Compound; Symmetry; Case; Method; Remark; Result
amorphous SiO2 with one OH group to six Si (modelled as Si36O75H6); -; reaction Si-OH + H2 → Si-H + H2O of one molecule with one Si-OH bond, at one 1.6 Å bond picked for a low product, with the attacked Si bonded to 4 O, and the leaving O to 1 H and 1 Si at an angle of 118° to the bond, before the molecule comes; r2SCAN+rVV10; the glass is a bond-switching model; "net atomic charge on the attacked Si (Bader) 3.27 e; partial charge (Bader) on the leaving O -1.48 e"
zinc-blende Si₀.₅Ge₀.₅; -; V_Ge–V_Si center, an ordered alloy, charge -1, spin 1/2, about C1 symmetry, nucleus: Ge with 3 Si at 2.39 to 2.41 Å, with the most spin; DD-PBE0 on HSE06 geometries; "the ground state is unsure; sensitive to the k-mesh"; atomic spin population (Voronoi partitioning) 0.217 electrons
reaction Ru(EtCp)2* → Ru(EtCp)* + (EtCp)* on Ru(0001) precovered with 0.6 (EtCp) per nm²; -; 1.59 nm² surface supercell; harmonic transition-state theory on optB88-vdW//rev-vdW-DF2; "the same calculation in rev-vdW-DF2 missed its lab check on clean surfaces' barriers; any barrier to entering the layer is left out; DFT didn't follow the whole path; may be too fast, as any rise to the separated fragments isn't counted"; log₁₀ of the reaction probability per gas-surface collision at 300 °C, without blocking by the layer -4.1
SiCl₂I* dissociation to SiClI* + Cl* on Si-terminated RhSi(011), a MnP-type structure indexed with b < a < c; -; -; RPBE//rev-vdW-DF2; not checked against measurements; energy of reaction with all species adsorbed separately -0.74 eV
single N atom adsorbed on the bcc Mo(211) surface in each periodic cell; -; in-plane cell area 146 Å²; LAK + Boltzmann transport; the same calculation in r2SCAN missed its lab check; "degree of diffuse electron scattering, 1 - p (0 when purely specular) 0.557; resistivity increase due to surface scattering times film thickness, per surface, for thick films, averaged over the direction of current flow 6.61 μΩ cm nm; Δρ·d per surface, thick-film limit, I ∥ [1-1-1] 5.87 μΩ cm nm; Δρ·d per surface, thick-film limit, I ∥ [01-1] 7.34 μΩ cm nm; per-defect diffuse scattering cross section 28.2 Å²; increase in ρt over the clean surface, normalized to 1 defect per nm² 3.34 μΩ cm nm"
one V atom on free-standing pristine monolayer 1T-ZrS2; -; where it lands, in a periodic sheet of 48 atoms; r2SCAN+rVV10; the spin state depends on the k-mesh; "top filled electronic level, measured from the vacuum level on the side where the atom sits -5.05 eV; LUMO energy referenced to vacuum at the atom-bearing face -4.88 eV"
single gas-phase pair of neutral N and Mn atoms; -; lowest-energy electronic solution found, vs. two non-interacting atoms; scalar-relativistic CCSD(T); not checked against measurements; "pair interaction energy at an interatomic distance of 0.125 Å 8683.4 eV; pair interaction energy at an interatomic distance of 0.15 Å 6329.7 eV; pair interaction energy at an interatomic distance of 0.2 Å 3628.6 eV; pair interaction energy at an interatomic distance of 0.25 Å 2239.1 eV; pair interaction energy at an interatomic distance of 0.3 Å 1472.2 eV; pair interaction energy at an interatomic distance of 0.35 Å 1021.1 eV"
bare C54-TiSi2(001); -; Mo atom (bonded to 6 F, and to 2 Si of the surface) of intact adsorbed MoF6, coverage 0.64 per nm²; r2SCAN on r2SCAN+rVV10 geometries; "the thin slab distorts; the surface is metastable, as it has a lower form; partly dissociated, with a bond stretched by over 18%; at best metastable, as a reacted form is lower; a bond of the surface opens"; "Bader effective charge of molybdenum in the ground state 1.72 e; final-state Bader charge of Mo, including the core-hole charge 1.36 e; adsorbate Bader electron gain in the core-hole state (overstates charge transfer) 1.22"
m-HfO₂; -; Cu_Hf, ground-state structure at each charge state q; HSE06; "the supercell may bias an open shell's anisotropy; not checked against measurements"; "minimum eigenvalue of the elastic dipole tensor P(q = -2), electron chemical potential at the VBM (positive for a defect that expands the host) -1.4 eV; intermediate principal value of the force dipole tensor (elastic dipole, positive for dilation of the crystal) in the -2 charge state, EF at the valence band top 3.7 eV; maximum eigenvalue of the elastic dipole tensor Pij for q = -2 and EF = E_VBM (positive = expansive) 8.5 eV"
amorphous HfF4; -; reaction Hf(PMe3)* + 4 F* → Hf vacancy + HfF4(PMe3)(g) at a top Hf atom (originally bonded to 6 F), 1.39 nm² cell; RPBE//r2SCAN+rVV10; "not checked against measurements; one site of one small amorphous model"; desorption energy of the volatile etch product 0.78 eV
N on O's site in amorphous Ga-Zn oxide (Ga:Zn = 2:1); -; at an O site originally bonded to Ga at 1.84 Å, Ga at 1.86 Å, Ga at 1.87 Å; HISS; "a learned potential made the glass; not checked against measurements, and a related check on crystals missed; a single hole may be bound too weakly; one site in one model"; "(0/+) thermodynamic transition level below the conduction band edge 2.15 eV; (-/0) thermodynamic transition level below the conduction band edge 2.01 eV; (0/+) thermodynamic transition level above the valence band edge 2.12 eV; (-/0) thermodynamic transition level above the valence band edge 2.25 eV"
an isolated pair of neutral Mg and Ir atoms; -; lowest electronic state found, classical scattering by the repulsive part of the potential, by centre-of-mass energy; scalar-relativistic PBE0; not checked against measurements; "diffusion cross-section Q⁽¹⁾ at E = 100 eV 3.75 Å²; diffusion cross-section Q⁽¹⁾ at E = 300 eV 2.30 Å²; diffusion cross-section Q⁽¹⁾ at E = 1000 eV 1.19 Å²; diffusion cross-section Q⁽¹⁾ at E = 3000 eV 0.600 Å²"
(01-12)-oriented Ni₂Al₃ surface; P-3m1, trigonal; axes: 4.0 × 4.0 × 4.9 Å; rev-vdW-DF2; not checked against measurements; surface formation energy 1.96 J/m²
BH₃ adsorbed on the W (110) facet; -; -; rev-vdW-DF2; -; "smallest bond length between B of the adsorbate and W of the surface 2.28 angstrom; smallest bond length between H of the adsorbate and W of the surface 1.97 angstrom; max. B-H bond length (adsorbate) 1.29 angstrom"
clean (111) face of CoSi₂ exposing a Si-Co-Si triple layer; -; butanethiol adsorbed, 1.10 nm² surface unit cell; RPBE//r2SCAN+rVV10; not checked against measurements; ΔE_ads for the molecularly adsorbed state (negative = stable) -0.16 eV
SiOCH, modeled as methylated amorphous SiO₂ with 2.8 Si-CH₃ and 1.4 OH per nm²; -; "reaction [CH2O3S]H* + RuO4 → [CH2O3S]ORuO2(OH)* at a full inhibitor layer of methanesulfonic acid (bound by MeSO3H + OH* → CH3SO3* + H2O; 0.7 per nm²), 1.45 nm² surface unit cell"; HSE06-D3(BJ)//r2SCAN+rVV10; "not checked against measurements; an unconfirmed saddle; one patch of a glass that a learned potential made; the slab may have a lower form"; "ETS relative to the separated reactants 1.03 eV; transition-state energy relative to the adsorbed state 1.66 eV"